{"compound": "NSSc4Se2", "space_group": "#10", "method": "r2SCAN meta-GGA", "unscreened plasma energy of free electrons [eV]": 2.96, "least unscreened plasma energy over polarisations [eV]": 1.88, "lowest plasmon [eV]": 19.15, "sunlight absorbed by an opaque piece [%]": 57, "daylight through a 10 nm film [%]": 54, "width of hyperbolic range [eV]": 0.00}
{"compound": "intermetallic CuAg4Au5", "space_group": "#123", "method": "r2SCAN meta-GGA", "remark": "metallic, and in good metals electrons carry most of the heat", "bulk over shear modulus": 4.57, "longitudinal sound speed [km/s]": 3.42, "transverse sound speed [km/s]": 1.41, "mean sound speed [km/s]": 1.59, "Debye temperature [K]": 185, "minimum lattice thermal conductivity [W/(m K)]": 0.53}
{"compound": "Fe2CoGaC", "space_group": "C2/m", "method": "r2SCAN meta-GGA", "mean Bader charge (Fe) [e]": 0.52, "mean Bader charge (Co) [e]": 0.24, "mean Bader charge (Ga) [e]": 0.07, "mean Bader charge (C) [e]": -1.35}
{"compound": "Zn2SiO4-III", "space_group": "Pnma", "method": "r2SCAN meta-GGA", "elastic constant (C44) [GPa]": 42.5, "elastic constant (C55) [GPa]": 28.3, "elastic constant (C66) [GPa]": 43.5}